Simulation summary

With DFT-r2SCAN, we obtain for HfZrMo4O16 (C2, no. 5) a distance from hafnium to the closest atom in its first coordination shell of 2.105 angstrom and a distance from hafnium to the furthest atom in its first coordination sphere of 2.285 angstrom.
Calculations on ordered Hf0.5Zr0.5Ga (C2, no. 5) with DFT-r2SCAN yield a distance from hafnium to the closest atom in its first coordination shell of 2.789 angstrom and a distance from hafnium to the furthest atom in its first coordination sphere of 2.980 angstrom.